Computed values

TiNi2Te3 (P21/m), substitutional niobium on the titanium site, 1/4 substitution
functional: rev-vdW-DF2
remark: doubtful: it includes the strain energy of another functional's geometry
energy of substitution: 0.65 eV

2H-vanadium diselenide, neutral selenium self-interstitial, 24-atom simulation cell
functional: r2SCAN+D3(BJ)
remark: doubtful: the moment doesn't fit the electron count, so bands are partly filled on this k-mesh
computed energy gap between occupied and unoccupied states: 0.000 eV

(11-20) Au3Ag2In surface (P-6m2), film thickness 8.9 Å
functional: vdW-DF3-opt1
computed energy band gap: 0.00 eV

(010) PtGeTe surface (Pca21), film thickness 18.9 Å
functional: DFT-PBEsol
vacuum work function: 4.87 eV

(100) SrCa5Zn6 surface (Cmmm), film thickness 7.8 Å
functional: r2SCAN+SOC
density of electronic states g(E) within roughly 0.2 eV on either side of the Fermi level: 0.814 states/eV per atom

tantalum diboride (I41/amd)
functional: DFT-PBEsol
density of electronic states g(E) within roughly 0.2 eV on either side of the Fermi level: 0.298 states/eV per atom

Pd2BiTe3 (P-3m1), substitutional selenium on the tellurium site, 1/18 substitution
functional: TM
remark: doubtful: it includes the strain energy of another functional's geometry
energy of substitution: 0.11 eV

RbK3Na2As2 (P3m1), (11-20) surface, 13.3 Å film
functional: DFT (LDA)
remark: doubtful: it includes the strain energy of another functional's geometry
E_surf: 0.38 J/m^2

CdIn5Ga2As6Sb2 (P1), close pair
functional: DFT-HSE06
computed energy gap between occupied and unoccupied states: 0.000 eV

MgAl2O4 spinel (Fd-3m), Ni substituting for Mg, 1 in 8
functional: DFT-PBEsol
total spin moment per cell: 2 μB
largest atomic spin magnetic moment: 1.521 μB

fergusonite lanthanum niobate (C2/c), substitutional selenium on the niobium site, 1/4 substitution
functional: DFT-HSE06
length of lattice vector a: 7.394 Å
unit cell dimension b: 11.63 Å
length of lattice vector c: 5.227 Å
average of the 4 shortest interatomic distances from the doping site: 1.770 Å
per-atom volume change ΔV/V0: 0.442 %

Ti5Co4Cu (P4/mmm)
functional: DFT-PBEsol
C13: 146.6 GPa
C33: 162.4 GPa
C44: 61.71 GPa
largest atomic spin magnetic moment: 0.725 μB
ν (Hill average): 0.384
polycrystalline longitudinal sound velocity: 5.608 km/s

ZnN6 (P1), substitutional boron on the zinc site, 1/4 substitution
functional: HISS
computed largest energy gap near the Fermi level: 3.706 eV
computed energy gap between occupied and unoccupied states: 3.706 eV
total spin moment per cell: 1 μB
largest atomic spin magnetic moment: 0.297 μB

(10-10) Sc3PtZn3Si2 surface (P-62m), film thickness 16.9 Å
functional: DFT-r2SCAN
mean nearest-neighbor separation: 2.586 Å
film thickness (nucleus to nucleus): 15.82 Å
min. internuclear distance: 2.498 Å

YTi2Ga2 (I4/mmm)
functional: PET-OMat-S (machine-learned potential)
K0: 80 GPa

MnFe2Ge3 (Cmmm), In substituting for Ge (site 2 of 2), 1 in 18
functional: DFT-r2SCAN
density of electronic states g(E) within roughly 0.4 eV on either side of the Fermi level: 0.518 states/eV per atom
spin polarisation in the vicinity of the Fermi level: 11.52 %
total spin moment per cell: 38.58 μB
largest atomic spin magnetic moment: 2.772 μB